Computed values

TiTaNb2 (Pmmm), on the lattice of TiTaW2 by DFT-HSE06 -> D(E) averaged from about 0.2 eV below to about 0.2 eV above EF 1.210 states/eV per atom, mean carrier speed at the Fermi energy 5.084 10⁵ m/s
FeSi2 (Fm-3m) by SCAN -> D(E) averaged from about 0.2 eV below to about 0.2 eV above EF 0.846 states/eV per atom, mean carrier speed at the Fermi energy 4.257 10⁵ m/s
ε-Au3In, uniaxially strained by -3% along [001], zero transverse strain by DFT-r2SCAN -> D(E) averaged from about 0.2 eV below to about 0.2 eV above EF 0.302 states/eV per atom
corundum-type V2O3 by PBEsol+U -> D(E) averaged from about 0.2 eV below to about 0.2 eV above EF 0.076 states/eV per atom, degree of spin polarisation around EF 100 %, largest local spin magnetic moment μ_spin 1.927 Bohr magnetons [expt.: ordered moment = 1.2 μB (for V)]